Calculated properties

aqueous-phase reaction of HF2⁻ with Si(SiH3)F2-SiH3 (Si cluster model) that breaks the Si-Si bond, 1 further explicit water, etchant at 1 mol/L, associative path / DLPNO-CCSD(T)/CBS//B3LYP-D4 plus ωB97M-V/SMD solvation (remark: this method missed its lab check; no saddle was found, so a constrained structure stands in for it; in ωB97M-V/SMD it lies below a neighboring minimum, so is no barrier from that side; with so few waters the separated reactants lie too high, so the etchant seems too reactive) / Gibbs energy of activation for TS1 measured from the separated reactants (Si-F formation and H transfer, 25 °C): 30.8 kJ mol⁻¹
the aqueous cleavage of the Si-N bond of Si(NHSiH3)2F-NHSiH3 (a cluster model of silicon nitride) by water (helped by H2SO4), 3 further explicit waters, etchant at 1 mol/L, its parts already together, associative path / ωB97M-V/C-PCM//B3LYP-D4 (remark: this method missed its lab check; no saddle was found, so a constrained structure stands in for it) / first transition-state free energy referenced to the reactants at infinite separation (silicon–oxygen bond formation, 25 °C): 35.7 kJ mol⁻¹
H2O2-mediated Hf–O bond cleavage in Hf(OH)3–OAl(OH)2(H2O) in water, a cluster model of doped or mixed HfO2, with the O–O bond of H2O2 retained, with 3 extra explicit water molecules and 1 M etchant, route where the new group first attaches to the metal / PBE0-D3(BJ)/SMD//B3LYP-D4 (remark: this method missed its lab check; includes the metal's uptake of water; the metal may hold too few waters; forms with a further bridge, which can be much lower, were left out) / first transition-state free energy referenced to the reactants at infinite separation (hafnium–oxygen bond formation, 25 °C): -37.5 kJ mol⁻¹ / TS3 Gibbs energy vs. free reactants (3 H transfers, 25 °C): -53.6 kJ mol⁻¹
the aqueous cleavage of the Ge-Si bond of Ge(SiH3)3-SiH3 (a cluster model of SiGe) by NH2O⁻, 3 further explicit waters, etchant at 1 mol/L, direct path with no adduct / ωB97M-V/C-PCM//B3LYP-D4 (remark: this method missed its lab check; no saddle was found, so a constrained structure stands in for it) / free energy ΔG at 25 °C of the first activated complex, in which Ge-O forms as Ge-Si breaks, taking the separated reactants as zero: 132.0 kJ mol⁻¹
hydrolysis of the Si–Br bond in Si(SiH3)3–Br (a cluster model of halogen-etched silicon) in aqueous solution, associative route in pure H₂O, 6 explicit waters in addition to the reactants / LC-ωPBE-D3(BJ)/SMD//B3LYP-D4 (remark: this method missed its lab check; no saddle was found, so a constrained structure stands in for it) / first transition-state free energy referenced to the reactants at infinite separation (silicon–oxygen bond formation, 25 °C): 26.7 kJ mol⁻¹
cleavage of the Si-C bond in SiF3-CH2NH2 by aqueous F⁻, a cluster model for as-deposited and plasma-treated low-k dielectrics, with 3 extra explicit water molecules and 1 M etchant, via an associative route / LC-ωPBE-D3(BJ)/SMD//B3LYP-D4 (remark: this method missed its lab check; no saddle was found, so a constrained structure stands in for it) / Gibbs energy of activation for TS1 measured from the separated reactants (Si-O formation and H transfer, 25 °C): 47.8 kJ mol⁻¹
cleavage of the Si-N bond in Si(NH2)F2-N(SiH3)2 (Si3N4 cluster model) by aqueous F⁻ in the presence of NH4⁺, microsolvated by 3 additional H2O, c(preassociated etchant) = 1 mol/L, associative path / ωB97M-V/SMD//B3LYP-D4 (remark: this method missed its lab check; the vibrations don't confirm a saddle) / first transition-state free energy referenced to the reactants at infinite separation (silicon–fluorine bond formation, 25 °C): 30.4 kJ mol⁻¹
aqueous cleavage of the Si-O bond of Si(OH)3-OH by water (helped by NH4⁺), with 3 extra explicit water molecules and 1 M etchant, via an associative route / ωB97M-V/C-PCM//B3LYP-D4 (remark: this method missed its lab check; in ωB97M-V/SMD it lies below a neighboring minimum, so is no barrier from that side) / Gibbs energy of activation for TS1 measured from the separated reactants (Si-O formation and H transfer, 25 °C): 97.1 kJ mol⁻¹ / ΔG‡ of the second TS (Si–O scission with H transfer, 25 °C) measured from the separated reactants: 95.9 kJ mol⁻¹